compound, space group, system, method, median phonon MFP for thermal transport [nm], median v_g of heat-carrying phonons [km/s], κ-weighted median phonon relaxation time [ps]
perovskite CuSeO3, Pnma, at 300 K, r2SCAN, 25, 2.4, 9.0
Dy3O7Re, C222_1, at T = 300 K, r2SCAN, 33, 2.7, 12
SSe2Sr3, P-3m1, at T = 600 K, r2SCAN+rVV10, 16, 2.2, 7.1
Ca3Cl3P, Pm-3m, at T = 600 K, r2SCAN+rVV10, 3.6, 3.0, 1.4
Bi6MnSe10, R-3m, at 300 K, r2SCAN+rVV10, 18, 1.4, 11
PtSbSi, P2_1/c, at T = 300 K, r2SCAN, 140, 2.4, 55
O6RhRuSr2, R-3, at T = 300 K, r2SCAN, 2.0, 2.6, 0.95
MgO6V2, C2/c, at T = 300 K, r2SCAN, 6.7, 2.9, 2.7
Ag2SiTe3, Cmc21, at 300 K, r2SCAN+rVV10, 27, 1.4, 21
AsBiSe, Pnma, at T = 600 K, r2SCAN+rVV10, 6.9, 1.5, 5.6
AlBiCrO6, P4_2nm, at T = 300 K, r2SCAN, 50, 3.2, 14
As3Ga3In2S3, Pmm2, at T = 300 K, r2SCAN+rVV10, 45, 1.9, 24
CuH2O12Se4Sr2, P-1, at T = 300 K, r2SCAN, 24, 2.2, 9.1
O6RuScSr, P312, at T = 300 K, r2SCAN, 13, 2.5, 4.6
Fe3O10P2, P2_1/c, at T = 600 K, r2SCAN+U, 9.7, 3.1, 2.4
Ag2SSnTe2, Cmc2_1, at T = 300 K, r2SCAN+rVV10, 16, 1.2, 12
kesterite-type Ag2GeS4Zn, -, at T = 300 K, r2SCAN, 7.5, 1.5, 5.5
Sr2Pt3O8, R-3m, at 300 K, r2SCAN, 110, 2.6, 37
B19 AuTi, -, at T = 600 K, r2SCAN, 11, 2.0, 5.9
V2MoF8, C2/m, at 600 K, r2SCAN+U, 10, 2.6, 3.8
AsGdOZn, P4/nmm, at T = 600 K, r2SCAN, 8.5, 2.2, 4.2
FeGe2NaO6 pyroxene, -, at T = 300 K, r2SCAN+U, 20, 3.2, 5.3
O6SrTa2, P4/mmm, at T = 600 K, r2SCAN, 3.3, 3.5, 0.99
Cr5Ga2Ti, P-4m2, at T = 600 K, r2SCAN, 10, 2.7, 4.0